1. Br7 Cd3 Cs1 (space group No. 12): r²SCAN+rVV10 calculated bandgap energy 2.4 eV
2. Cl6 K3 Mg1 Na1 (space group No. 167): r²SCAN+rVV10 calculated bandgap energy 5.9 eV
3. Mn2 S6 Ti1 (space group No. 164): HSE06 calculated bandgap energy 0.5 eV
4. Fr4US5 (space group I4): r²SCAN+rVV10 calculated bandgap energy 1.2 eV
5. Au7 Ge4 Y3 (space group No. 12): HSE06 calculated bandgap energy 0.0 eV
6. Br1 Cl3 Cs2 Sn1 (space group No. 107): HSE06 calculated bandgap energy 2.0 eV
7. Br8 Hg2 Rb1 Tc1 (space group No. 2): HSE06 calculated bandgap energy 1.6 eV
8. As4 K2 Mg3 Si1 (space group No. 21): HSE06 calculated bandgap energy 1.6 eV